First-principles data

Q: What does BEEF-vdW give for RbSmSe2 (space group R-3m) (remark: doubtful: it includes the strain energy of another functional's geometry)?
A: The formation energy is -1.57 eV atom⁻¹.

Task: estimate the rVV10 result for a nanosheet of Ga3SeS2 (space group Cm) (layer number N = 1) (remark: doubtful).
Answer: orientationally averaged effective hole mass (harmonic average) 3.401 m_0

Q: What does r²SCAN+rVV10 give for Sr3Cu2Ga7 (space group C2/m)?
A: The formation energy is -0.39 eV atom⁻¹.

Q: What does MS-PBEl give for a (110)-oriented MoNiCu2 surface (space group P4mm) (3.7 Å thin film)?
A: The electronic density of states near the Fermi level (within about 0.2 eV) is 0.634 states/eV per atom.